Relaxed structures from a DFT study of interstitial H near the interface of Al2O3 on In-terminated InP(001)

They can include metastable forms and reference structures, such as a clean host or a free molecule. Learned potentials proposed many of the starting structures, and made any amorphous part.

A periodic cell (Al58H3In56O98P48, charge -1), relaxed in r2SCAN:
263
Lattice="11.8136 0 0 0 11.8136 0 0.3338 0.4991 31.6408" pbc="T T T"
In 6.472 5.722 -0.003
In 0.507 0.13 0.076
O 7.878 10.838 0.111
In 8.987 3.057 0.154
In 2.762 3.305 0.223
In 11.499 6.295 0.166
In 6.052 0.042 0.419
In 8.902 9.207 0.909
In 2.932 9.088 1.004
P 4.541 4.752 1.51
P 7.401 1.78 1.684
P 10.29 4.646 1.7
P 1.546 1.714 1.814
P 1.352 7.408 1.835
P 7.3 7.479 1.785
P 10.643 10.748 1.819
P 4.548 10.641 2.035
In 8.954 0.271 3.15
In 5.897 3.287 3.144
In 11.826 3.192 3.2
In 3.1 6.076 3.175
In 8.855 6.092 3.27
In 0.041 9.113 3.314
In 2.974 0.336 3.391
In 5.968 9.001 3.391
P 1.605 4.633 4.625
P 10.339 1.718 4.68
P 4.545 1.789 4.738
P 7.354 4.67 4.749
P 10.345 7.61 4.727
P 7.501 10.584 4.68
P 4.403 7.59 4.778
P 1.545 10.564 4.787
In 0.159 6.2 6.099
In 5.997 0.238 6.181
In 11.826 0.257 6.193
In 8.818 3.138 6.162
In 3.007 3.202 6.222
In 8.879 9.091 6.243
In 5.942 6.183 6.271
In 3 9.117 6.284
H 11.695 3.341 6.404
P 10.853 4.219 7.232
P 1.567 1.667 7.673
P 7.406 1.722 7.727
P 4.465 4.673 7.713
P 1.5 7.643 7.721
P 7.436 7.625 7.73
P 4.523 10.591 7.693
P 10.379 10.58 7.689
In 9.148 5.954 8.907
In 3.03 0.225 9.162
In 8.914 0.243 9.173
In 0.131 3.117 9.238
In 5.963 3.242 9.227
In 2.989 6.15 9.172
In 5.972 9.095 9.171
In 11.805 9.094 9.219
P 7.461 4.77 10.609
P 10.321 7.608 10.65
P 1.495 10.604 10.64
P 4.458 1.74 10.654
P 10.371 1.723 10.678
P 1.493 4.721 10.674
P 4.476 7.617 10.65
P 7.43 10.589 10.659
In 5.977 0.291 12.109
In 2.979 3.235 12.111
In 8.88 3.275 12.079
In 5.978 6.147 12.134
In 2.946 9.076 12.065
In 8.911 9.096 12.12
In 11.837 0.237 12.171
In 11.81 6.202 12.151
P 4.452 10.559 13.474
P 1.483 1.798 13.598
P 7.452 1.795 13.578
P 4.46 4.681 13.609
P 10.38 4.665 13.639
P 7.476 7.608 13.648
P 1.499 7.66 13.642
P 10.323 10.582 13.648
In 3.019 0.261 14.902
In 5.974 9.185 14.965
In 8.901 0.335 15.082
In 5.924 3.196 15.072
In 2.974 6.136 15.059
In 11.748 9.052 15.123
In 11.821 3.213 15.176
In 8.93 6.095 15.167
P 4.595 7.6 16.446
P 1.401 10.755 16.376
P 4.619 1.486 16.451
P 7.262 10.787 16.473
P 7.411 4.588 16.648
P 1.538 4.716 16.607
P 10.39 1.675 16.683
P 10.47 7.466 16.747
In 2.954 9.129 17.447
In 8.797 9.138 17.539
In 3.022 2.949 17.649
In 6.304 6.447 17.961
In 0.311 0.437 18.181
In 8.822 3.016 18.182
In 6.023 0.361 18.446
O 1.477 7.952 18.366
In 0.43 6.176 18.458
O 7.282 8.118 18.61
O 1.493 2.029 18.788
O 7.755 1.413 19.149
O 4.413 3.31 19.157
H 9.574 4.09 19.315
O 2.643 10.155 19.314
O 8.59 10.249 19.37
O 3.343 5.982 19.67
Al 1.283 9.003 19.745
O 4.29 0.675 19.761
O 5.595 10.236 19.823
O 0.664 4.597 19.915
Al 7.106 9.301 19.925
Al 4.566 4.817 19.994
O 6.042 5.82 19.971
O 11.386 9.341 19.994
O 11.512 11.785 20.112
Al 1.081 2.919 20.238
Al 10.068 10.66 20.327
Al 3.945 10.838 20.323
O 11.684 6.944 20.635
Al 4.336 2.225 20.74
Al 7.92 1.415 20.956
O 11.367 2.467 21.006
O 6.207 2.171 21.129
Al 3.039 6.797 21.142
O 2.224 8.32 21.099
O 2.553 2.924 21.23
O 9.487 0.454 21.34
Al 0.394 5.492 21.399
O 7.117 8.234 21.391
Al 6.155 6.713 21.537
Al 10.923 8.338 21.5
O 4.709 4.012 21.587
O 9.53 9.554 21.618
O 8.484 3.058 21.705
Al 11.332 0.798 21.801
O 3.146 10.636 21.993
Al 10.212 3.253 22.134
Al 6.645 3.672 22.125
O 2.062 5.64 22.138
O 4.491 6.9 22.14
O 7.255 11.946 22.136
O 4.225 1.168 22.345
O 10.871 4.884 22.404
O 1.199 0.896 22.551
Al 3.018 4.065 22.588
O 6.866 5.437 22.557
O 9.816 7.386 22.636
Al 2.119 9.245 22.625
Al 8.425 8.569 22.683
O 0.299 9.055 22.68
Al 5.902 1.064 22.805
Al 8.903 11.514 23.01
Al 2.811 12.121 22.999
O 10.799 11.466 23.221
O 10.924 2.293 23.449
O 6.436 2.672 23.576
Al 10.186 6.018 23.651
O 1.561 3.713 23.764
O 2.84 8.093 23.79
O 4.099 4.731 23.875
O 8.493 9.982 23.866
Al 0.984 2.028 23.958
Al 3.771 6.549 23.975
O 7.565 7.702 24.027
Al 11.727 10.22 23.982
O 8.757 1.112 24.154
O 1.744 10.328 24.24
Al 7.155 6.018 24.255
O 8.869 5.191 24.449
O 2.738 1.214 24.547
O 6.083 0.425 24.578
O 11.666 6.351 24.594
Al 7.255 1.733 24.802
Al 1.127 5.091 24.869
O 5.273 6.843 24.851
Al 10.228 1.63 25.097
Al 2.357 8.967 25.255
Al 8.13 8.952 25.293
O 12.015 1.415 25.415
Al 4.985 4.516 25.383
O 6.72 4.752 25.421
O 2.562 5.944 25.385
O 10.95 9.557 25.413
O 6.318 9.562 25.579
O 9.404 7.584 25.757
Al 8.453 4.125 25.898
Al 11.321 7.757 25.875
O 10.151 3.313 25.977
Al 5.37 8.16 26.05
Al 6.036 11.235 26.048
Al 3.646 1.371 26.063
O 4.57 2.935 26.128
O 7.76 2.494 26.249
O 1.202 8.306 26.385
O 3.691 8.738 26.365
O 9.684 0.459 26.486
O 0.997 4.265 26.451
O 4.521 11.788 26.739
O 8.549 9.719 26.897
Al 10.227 10.514 26.886
Al 0.715 0.963 26.998
O 4.466 5.303 27
Al 2.585 5.07 27.14
Al 11.367 3.58 27.242
O 11.062 6.521 27.197
Al 9.297 6.635 27.237
O 6.534 7.444 27.235
O 12.032 11.159 27.234
O 2.355 1.425 27.311
O 8.611 5.041 27.438
O 6.896 12.077 27.395
Al 8.383 1.28 27.591
Al 2.566 8.069 27.75
Al 4.786 3.624 27.892
O 11.501 1.983 28.042
O 1.898 6.407 28.105
Al 5.531 6.313 28.258
Al 7.628 8.854 28.253
O 3.046 3.777 28.367
O 10.78 9.42 28.417
O 4.129 7.524 28.537
Al 5.357 12.139 28.529
O 4.862 2.05 28.614
O 6.132 4.612 28.639
Al 12.059 6.122 28.56
O 6.051 9.677 28.608
O 8.816 7.468 28.656
O 8.536 2.669 28.755
O 11.641 4.42 28.821
O 1.977 9.508 28.85
Al 0.386 10.354 28.77
Al 3.042 1.906 28.944
Al 7.862 4.249 28.91
O 9.193 12.117 29.034
O 3.662 11.929 29.335
Al 10.643 1.213 29.423
Al 5.148 8.542 29.564
Al 9.987 8.39 29.675
O 11.466 7.119 29.801
O 8.446 9.538 29.759
O 6.113 7.09 29.913
O 11.779 11.701 29.891
Al 3.001 10.487 29.97
Al 8.028 11.206 30
O 6.427 12.015 30.007
O 1.715 2.142 30.137
Al 0.551 3.487 30.178
O 8.126 4.841 30.602
O 10.895 2.478 30.725
O 4.152 9.358 30.711
H 4.261 2.977 30.852
O 1.275 4.739 31.183
O 10.33 8.411 31.427
O 2.096 10.825 31.425

A periodic cell (Al58H3In56O98P48, charge +1), relaxed in r2SCAN:
263
Lattice="11.8136 0 0 0 11.8136 0 0.3338 0.4991 31.6408" pbc="T T T"
In 0.514 0.137 0.051
In 8.994 3.039 0.114
In 11.511 6.269 0.144
O 7.88 10.851 0.1
In 2.763 3.294 0.19
In 6.05 0.044 0.399
In 8.915 9.222 0.866
In 2.942 9.082 0.985
P 4.52 4.755 1.525
P 7.409 1.778 1.667
P 10.292 4.629 1.687
P 1.55 1.713 1.81
P 1.359 7.399 1.815
P 7.317 7.482 1.756
P 10.641 10.771 1.833
P 4.554 10.637 2.028
In 5.918 3.291 3.103
In 8.952 0.304 3.151
In 11.831 3.188 3.172
In 3.068 6.078 3.182
In 8.856 6.088 3.227
In 5.98 8.988 3.345
In 0.036 9.086 3.268
In 2.978 0.33 3.36
P 4.577 1.768 4.703
P 10.356 1.752 4.721
P 1.569 4.624 4.67
P 7.396 4.637 4.73
P 10.371 7.566 4.705
P 7.512 10.566 4.665
P 4.428 7.579 4.767
P 1.562 10.529 4.751
In 11.782 0.138 6.114
In 6.042 0.246 6.143
In 3.126 3.242 6.153
In 8.902 3.204 6.218
In 0.082 6.109 6.156
In 5.962 6.134 6.205
In 2.989 9.071 6.247
In 8.927 9.075 6.175
H 0.57 2.689 6.712
P 1.381 1.849 7.526
P 4.518 10.59 7.638
P 7.452 1.705 7.697
P 4.498 4.685 7.717
P 10.386 4.691 7.694
P 1.513 7.594 7.691
P 7.425 7.64 7.668
P 10.367 10.549 7.689
In 11.841 9.066 9.144
In 8.918 0.23 9.173
In 5.994 3.206 9.153
In 3.002 6.148 9.172
In 8.913 6.181 9.151
In 5.971 9.097 9.171
In 11.805 3.244 9.267
In 3.229 11.847 9.387
P 7.447 4.7 10.634
P 4.488 7.614 10.639
P 1.464 10.579 10.643
P 7.434 10.578 10.649
P 10.376 1.696 10.679
P 4.492 1.779 10.665
P 1.514 4.716 10.668
P 10.387 7.623 10.664
In 6.004 0.275 12.139
In 2.966 3.237 12.139
In 8.923 3.238 12.119
In 2.965 9.055 12.09
In 8.902 9.092 12.134
In 11.845 0.251 12.204
In 5.985 6.162 12.15
In 11.846 6.161 12.185
P 4.461 10.556 13.473
P 1.496 1.792 13.614
P 7.458 1.79 13.588
P 4.484 4.676 13.594
P 7.492 7.596 13.649
P 1.506 7.655 13.644
P 10.34 10.56 13.634
P 10.393 4.656 13.654
In 3.036 0.256 14.925
In 5.99 9.183 14.977
In 8.913 0.313 15.093
In 5.933 3.196 15.099
In 3.001 6.134 15.07
In 11.831 3.205 15.212
In 8.946 6.092 15.195
In 11.757 9.043 15.151
P 4.611 7.601 16.445
P 1.413 10.752 16.374
P 4.634 1.479 16.457
P 7.276 10.778 16.474
P 1.563 4.713 16.604
P 10.402 1.653 16.682
P 7.426 4.585 16.653
P 10.488 7.458 16.756
In 2.973 9.131 17.461
In 8.815 9.132 17.559
In 3.034 2.936 17.666
In 6.316 6.443 17.977
In 0.329 0.417 18.204
In 8.834 2.995 18.196
O 1.476 7.968 18.35
In 6.03 0.351 18.479
In 0.486 6.17 18.49
O 7.282 8.126 18.604
O 1.487 2.032 18.78
O 7.764 1.403 19.149
O 4.425 3.316 19.151
H 9.6 4.091 19.292
O 2.641 10.165 19.306
O 8.589 10.258 19.365
O 4.281 0.683 19.749
O 3.327 5.982 19.663
Al 1.279 9.009 19.744
O 5.6 10.255 19.804
O 0.666 4.589 19.916
Al 7.109 9.306 19.93
Al 4.556 4.821 19.998
O 6.031 5.827 19.968
O 11.377 9.338 19.975
O 11.517 11.782 20.121
Al 1.08 2.91 20.244
Al 10.067 10.665 20.335
Al 3.941 10.848 20.326
O 11.697 6.94 20.622
Al 4.34 2.227 20.747
Al 7.921 1.413 20.964
O 11.361 2.465 20.997
O 6.208 2.168 21.121
Al 3.035 6.798 21.143
O 2.227 8.323 21.087
O 2.557 2.922 21.224
O 9.486 0.449 21.341
Al 0.394 5.488 21.405
O 7.111 8.237 21.387
Al 6.154 6.715 21.543
Al 10.921 8.334 21.492
O 4.708 4.009 21.583
O 9.526 9.546 21.608
O 8.485 3.057 21.695
Al 11.327 0.806 21.821
O 3.145 10.634 21.985
Al 10.21 3.254 22.131
Al 6.646 3.669 22.124
O 2.061 5.638 22.135
O 4.489 6.896 22.135
O 7.253 11.941 22.135
O 4.227 1.157 22.338
O 10.87 4.882 22.402
O 1.202 0.896 22.548
Al 3.017 4.062 22.59
O 6.867 5.434 22.552
O 9.818 7.381 22.624
Al 2.119 9.243 22.621
Al 8.426 8.566 22.682
O 0.298 9.056 22.665
Al 5.902 1.057 22.811
Al 8.899 11.512 23.017
Al 2.811 12.114 23
O 10.795 11.462 23.224
O 10.925 2.278 23.433
O 6.435 2.668 23.572
Al 10.186 6.018 23.649
O 1.559 3.712 23.76
O 2.838 8.089 23.783
O 4.099 4.728 23.873
O 8.495 9.978 23.864
Al 0.993 2.026 23.959
Al 3.77 6.546 23.977
O 7.564 7.699 24.021
Al 11.727 10.215 23.976
O 8.752 1.115 24.155
O 1.746 10.326 24.23
Al 7.158 6.014 24.251
O 8.87 5.186 24.444
O 2.741 1.213 24.544
O 6.081 0.425 24.581
O 11.668 6.352 24.588
Al 7.25 1.737 24.807
Al 1.128 5.092 24.867
O 5.274 6.836 24.85
Al 10.229 1.625 25.091
Al 2.36 8.966 25.249
Al 8.131 8.948 25.293
O 12.016 1.419 25.411
Al 4.987 4.516 25.381
O 6.722 4.747 25.418
O 2.564 5.942 25.385
O 10.953 9.553 25.408
O 6.323 9.559 25.581
O 9.403 7.581 25.752
Al 8.455 4.122 25.893
Al 11.323 7.756 25.869
O 10.151 3.307 25.97
Al 5.373 8.156 26.045
Al 6.04 11.232 26.048
Al 3.651 1.37 26.057
O 4.572 2.934 26.128
O 7.758 2.495 26.257
O 0.999 4.265 26.45
O 1.205 8.306 26.382
O 3.695 8.737 26.359
O 9.687 0.458 26.484
O 4.526 11.789 26.743
O 8.553 9.715 26.901
Al 10.229 10.511 26.88
Al 0.718 0.96 26.991
O 4.467 5.3 27.001
Al 2.587 5.068 27.137
Al 11.367 3.576 27.233
O 11.062 6.519 27.188
Al 9.297 6.632 27.232
O 6.535 7.444 27.237
O 12.031 11.158 27.231
O 2.357 1.422 27.306
O 8.615 5.036 27.435
O 6.899 12.075 27.397
Al 8.386 1.278 27.587
Al 2.569 8.067 27.742
Al 4.787 3.624 27.889
O 11.514 1.983 28.045
O 1.902 6.406 28.105
Al 5.53 6.309 28.251
Al 7.639 8.845 28.255
O 3.045 3.775 28.372
O 10.786 9.412 28.416
Al 12.061 6.118 28.543
O 4.132 7.527 28.534
Al 5.356 12.143 28.519
O 4.864 2.054 28.621
O 6.134 4.61 28.641
O 6.074 9.678 28.627
O 8.821 7.461 28.659
O 8.555 2.665 28.769
O 11.64 4.417 28.816
Al 0.389 10.348 28.762
Al 3.046 1.901 28.931
Al 7.864 4.245 28.899
O 1.979 9.506 28.85
O 9.192 12.107 29.026
O 3.662 11.931 29.334
Al 10.638 1.207 29.408
Al 5.153 8.541 29.559
Al 9.999 8.381 29.672
O 11.461 7.1 29.795
O 8.461 9.526 29.779
O 6.106 7.082 29.917
O 11.781 11.699 29.889
Al 3.001 10.487 29.962
Al 8.021 11.196 29.983
O 6.424 12.016 30.002
O 1.738 2.148 30.153
Al 0.557 3.483 30.158
O 8.12 4.834 30.604
O 10.91 2.464 30.723
O 4.155 9.36 30.707
H 4.314 2.974 30.882
O 1.272 4.73 31.186
O 10.366 8.414 31.43
O 2.103 10.828 31.429
In 6.797 6.21 31.625

A periodic cell (Al58H3In56O98P48, charge +1), relaxed in r2SCAN:
263
Lattice="11.8136 0 0 0 11.8136 0 0.3338 0.4991 31.6408" pbc="T T T"
In 0.524 0.148 0.04
In 8.982 3.022 0.099
In 11.525 6.284 0.138
O 7.873 10.851 0.095
In 2.757 3.279 0.176
In 6.049 0.049 0.399
In 8.909 9.222 0.853
In 2.95 9.091 0.987
P 4.538 4.734 1.493
P 7.411 1.775 1.682
P 10.284 4.635 1.652
P 1.549 1.716 1.814
P 1.365 7.409 1.83
P 7.315 7.485 1.754
P 10.627 10.797 1.798
P 4.558 10.647 2.035
In 11.801 3.198 3.136
In 5.895 3.273 3.113
In 3.134 6.081 3.136
In 8.962 0.305 3.17
In 8.851 6.067 3.202
In 0.05 9.162 3.237
In 2.978 0.336 3.374
In 5.988 8.996 3.35
P 1.612 4.595 4.608
P 4.545 1.785 4.734
P 10.372 1.777 4.726
P 7.374 4.651 4.716
P 10.342 7.624 4.654
P 7.513 10.572 4.675
P 4.426 7.59 4.767
P 1.548 10.563 4.779
In 0.442 6.474 5.787
In 5.994 0.217 6.157
In 11.844 0.259 6.181
In 8.797 3.126 6.17
In 3.032 3.192 6.231
In 5.948 6.136 6.219
In 8.933 9.111 6.215
In 3.043 9.142 6.259
H 11.005 5.271 7.077
P 1.53 1.71 7.672
P 7.406 1.671 7.714
P 4.488 4.664 7.702
P 1.551 7.641 7.714
P 7.429 7.637 7.671
P 4.521 10.602 7.697
P 10.391 10.591 7.678
P 10.168 4.46 7.895
In 3.003 0.236 9.171
In 8.909 0.216 9.187
In 11.9 3.1 9.249
In 5.944 3.175 9.185
In 3.018 6.114 9.178
In 8.834 6.204 9.243
In 5.958 9.097 9.182
In 11.827 9.11 9.169
P 1.504 4.686 10.648
P 4.487 7.593 10.643
P 1.503 10.573 10.632
P 4.464 1.714 10.654
P 10.384 1.663 10.691
P 7.407 4.664 10.669
P 10.396 7.615 10.665
P 7.436 10.556 10.659
In 5.979 0.259 12.122
In 2.982 3.205 12.115
In 8.927 3.209 12.126
In 2.961 9.055 12.075
In 8.902 9.078 12.146
In 11.856 0.193 12.195
In 5.959 6.141 12.178
In 11.853 6.134 12.181
P 4.46 10.534 13.475
P 1.491 1.772 13.596
P 7.453 1.759 13.582
P 4.465 4.648 13.605
P 1.512 7.635 13.634
P 10.341 10.536 13.646
P 10.393 4.638 13.65
P 7.487 7.577 13.652
In 3.031 0.242 14.913
In 5.986 9.168 14.979
In 8.91 0.295 15.09
In 5.935 3.171 15.093
In 2.99 6.116 15.072
In 11.763 9.015 15.149
In 11.835 3.18 15.2
In 8.944 6.07 15.193
P 4.607 7.581 16.444
P 1.412 10.734 16.369
P 4.629 1.46 16.454
P 7.275 10.761 16.475
P 7.422 4.566 16.649
P 1.555 4.693 16.603
P 10.401 1.636 16.677
P 10.485 7.438 16.757
In 2.973 9.117 17.457
In 8.815 9.116 17.556
In 3.033 2.922 17.66
In 6.315 6.429 17.971
In 0.33 0.404 18.198
In 8.834 2.98 18.188
O 1.476 7.952 18.349
In 6.028 0.338 18.471
In 0.476 6.157 18.479
O 7.282 8.11 18.603
O 1.488 2.018 18.779
O 7.76 1.392 19.146
O 4.423 3.304 19.15
H 9.599 4.072 19.289
O 2.639 10.153 19.303
O 8.589 10.244 19.363
O 3.331 5.974 19.66
Al 1.277 8.995 19.74
O 4.282 0.672 19.75
O 5.597 10.241 19.802
O 0.666 4.582 19.913
Al 7.107 9.294 19.924
Al 4.557 4.811 19.993
O 6.033 5.814 19.966
O 11.376 9.329 19.972
O 11.516 11.773 20.118
Al 1.081 2.902 20.239
Al 10.066 10.655 20.33
Al 3.939 10.837 20.322
O 11.697 6.934 20.622
Al 4.339 2.218 20.743
Al 7.92 1.406 20.96
O 11.363 2.457 20.996
O 6.208 2.161 21.121
Al 3.037 6.791 21.138
O 2.227 8.315 21.086
O 2.557 2.915 21.222
O 9.486 0.443 21.337
Al 0.397 5.482 21.4
O 7.112 8.229 21.385
Al 6.154 6.707 21.537
Al 10.921 8.328 21.49
O 4.708 4.002 21.581
O 9.528 9.542 21.61
O 8.485 3.051 21.693
Al 11.328 0.796 21.811
O 3.145 10.628 21.983
Al 10.211 3.247 22.127
Al 6.646 3.664 22.119
O 2.064 5.632 22.133
O 4.49 6.891 22.132
O 7.254 11.937 22.136
O 4.226 1.154 22.339
O 10.872 4.876 22.398
O 1.2 0.89 22.546
O 6.868 5.429 22.549
Al 3.019 4.056 22.586
O 9.816 7.376 22.624
Al 2.119 9.237 22.616
Al 8.426 8.562 22.68
O 0.299 9.052 22.664
Al 5.901 1.055 22.808
Al 8.9 11.509 23.013
Al 2.81 12.109 22.997
O 10.795 11.461 23.223
O 10.924 2.279 23.435
O 6.436 2.667 23.57
Al 10.189 6.011 23.643
O 1.561 3.708 23.758
O 2.839 8.085 23.781
O 4.099 4.725 23.869
O 8.495 9.975 23.863
Al 0.989 2.023 23.953
Al 3.771 6.543 23.968
O 7.563 7.696 24.022
Al 11.728 10.212 23.972
O 8.753 1.11 24.155
Al 7.162 6.01 24.246
O 1.746 10.322 24.228
O 8.873 5.184 24.442
O 2.741 1.208 24.542
O 6.08 0.425 24.582
O 11.668 6.348 24.585
Al 7.252 1.736 24.804
O 5.272 6.83 24.849
Al 1.129 5.088 24.863
Al 10.23 1.624 25.088
Al 2.361 8.963 25.246
Al 8.132 8.946 25.291
O 12.016 1.42 25.41
Al 4.988 4.522 25.377
O 6.724 4.747 25.417
O 2.565 5.938 25.383
O 10.954 9.551 25.406
O 6.323 9.559 25.581
O 9.403 7.582 25.752
Al 8.455 4.121 25.89
Al 11.323 7.754 25.863
O 10.15 3.305 25.971
Al 5.374 8.153 26.038
Al 6.04 11.232 26.048
Al 3.653 1.371 26.052
O 4.57 2.938 26.127
O 7.758 2.493 26.256
O 0.999 4.265 26.448
O 1.206 8.304 26.38
O 3.696 8.735 26.357
O 9.69 0.458 26.486
O 4.527 11.791 26.745
O 8.554 9.715 26.9
Al 10.231 10.51 26.874
Al 0.722 0.96 26.986
O 4.468 5.303 27.001
Al 2.588 5.069 27.132
Al 11.368 3.575 27.229
O 11.062 6.519 27.185
Al 9.298 6.632 27.229
O 6.535 7.447 27.237
O 12.035 11.158 27.225
O 2.36 1.424 27.304
O 8.614 5.037 27.432
O 6.901 12.073 27.4
Al 8.386 1.279 27.585
Al 2.571 8.067 27.739
Al 4.788 3.627 27.885
O 11.518 1.983 28.044
O 1.905 6.405 28.103
Al 5.529 6.312 28.249
Al 7.641 8.844 28.254
O 3.045 3.777 28.372
O 10.788 9.415 28.412
Al 12.063 6.119 28.538
O 4.133 7.53 28.536
Al 5.355 12.148 28.517
O 4.865 2.057 28.619
O 6.133 4.613 28.64
O 6.081 9.681 28.634
O 8.825 7.461 28.658
O 8.552 2.665 28.771
O 11.637 4.42 28.813
O 1.982 9.506 28.849
Al 0.393 10.348 28.754
Al 3.048 1.904 28.926
Al 7.863 4.245 28.892
O 9.191 12.108 29.028
O 3.66 11.934 29.335
Al 10.642 1.202 29.403
Al 5.155 8.544 29.56
Al 10.004 8.384 29.668
O 11.47 7.106 29.79
O 8.466 9.527 29.78
O 6.109 7.086 29.915
O 11.79 11.699 29.882
Al 3.001 10.488 29.961
Al 8.015 11.196 29.977
O 6.421 12.022 30.003
O 1.74 2.155 30.153
Al 0.553 3.486 30.153
O 8.123 4.834 30.596
O 10.911 2.461 30.719
O 4.157 9.363 30.708
H 4.319 2.947 30.889
O 1.272 4.73 31.183
O 10.373 8.417 31.427
O 2.105 10.831 31.431
In 6.811 6.212 31.616
